crystal & space group & case & functional & remark & result \\
\hline
gas-phase bond cleavage in MnH(CO)3⁻ yielding Mn(CO)3 + H⁻ & - & - & ωB97M-V//ωB97X-D3(BJ) & not checked against measurements; spin-contaminated & dissociation energy at 0 K 3.29 eV \\
Ti3AlC(001)/a-HfO2/Ti3AlC(001) stack & - & at interface 1 & HSE06 hybrid DFT & one small model of the interface; run without spin; this method failed its lab check & electron barrier from the Fermi level to the oxide's CBM 1.19 eV \\
gaseous RuH3⁺ & - & triplet, rearranged, cation of: ruthenium trihydride & ωB97X-D3(BJ) & - & shortest Ru-H distance 1.549 Å \\
monoclinic hafnium oxide & #14 & S incorporated on the O sublattice, 3-fold Hf-coordinated O site, mean distance 2.08 Å, total magnetic moment 0 μB for q = +4 and 1 μB for q = +3, metastable configuration for q = +3 & DD-r2SCAN & it has rearranged away from the named sites; the same atoms are lower as another defect; a lower electronic state was found; one charge is never the lowest (negative U); the carrier moves to other atoms on the way, and a lower barrier may exist; such barriers missed their lab check, and real ones can be far lower & Marcus capture barrier (electron capture at charge +4) 0.33 eV \\
nickel monosilicide & #62 & Cl in an interstitial position & RPBE & not checked against measurements; a host atom left its site as it relaxed & formation energy relative to that of Cl's most stable site (extreme Ni-rich limit, where a native defect costs no energy) 3.34 eV; formation energy relative to that of Cl's most stable site (extreme Si-rich limit, where a native defect costs no energy) 1.89 eV; formation energy relative to that of Cl's most stable site (chemical potentials midway between their two extremes) 2.41 eV \\
amorphous Ga2O3 & - & H atom (neighbours Ga at 1.62 Å (which has 4 O), Ga at 1.70 Å (4 O); nearest O at 2.36 and 2.55 Å) at an O vacancy holding one H (charge -1; as H on metal; the missing O was bonded to 3 Ga; nearest metals Ga at 1.6 Å, Ga at 1.9 Å, Ga at 2.4 Å, Ga at 3.2 Å and Ga at 3.5 Å) & r2SCAN meta-GGA & such values missed their lab check, which had only other elements; a learned potential made the glass; metals trap two of the electrons, and in HSE06 such forms are almost never as stable as charge +1 & quadrupole coupling C_Q of ²H 0.091 MHz; field-gradient asymmetry η 0.31 \\
amorphous indium gallium zinc oxide with an atomic ratio of In:Ga:Zn = 2:1:2 & - & O atom (bonded to 2 In and 2 Zn; 3.10 Å from the defect) at an O vacancy holding one H (charge -1; as H on metal; the missing O was bonded to 1 In, 1 Ga and 1 Zn; nearest metals Ga at 1.9 Å, Zn at 1.9 Å, In at 2.2 Å, In at 3.5 Å and Ga at 3.5 Å) & r2SCAN meta-GGA & not checked against measurements; a learned potential made the glass; it may ionize in a larger cell; metals trap two of the electrons, and in HSE06 such forms are almost never as stable as charge +1; without the cell's charged background, about 0.2 eV higher per unit of positive charge; with the core hole its sign may differ & initial-state O 1s binding-energy shift (relative to its element's mean in the defect-free film) 0.02 eV; initial-state O 1s binding-energy shift (relative to the same atom without the defect) 0.29 eV \\
Si–O bond cleavage in Si(OH)2F-OSi(OH)3 (a cluster model of SiO2) by H2O2 in aqueous solution with the reagent's O–O bond left intact & - & 3 extra explicit H2O, [etchant] = 1 M, associative pathway & ωB97M-V/SMD//B3LYP-D4 & this method missed its lab check & Gibbs energy of the product complex relative to the separated reactants (25 °C) 45.8 kJ/mol \\